Calculated properties

According to DFT-r2SCAN, the (111) surface plane of ordered Na<sub>5.5</sub>Li<sub>2.5</sub>Ba<sub>7</sub>N<sub>3</sub> (space group F-43m) (top layer Na, then 3 Na and, on the other side, top layer 3 Na, then Ba) has an averaged surface energy E<sub>surf</sub> of 0.21 J m-2 and an average isotropic surface stress (positive = tensile) of 0.3 N/m. According to DFT-r2SCAN, a random alloy of LuScSi2O7 (space group C2/m) has a formation enthalpy of -3.5 eV/atom.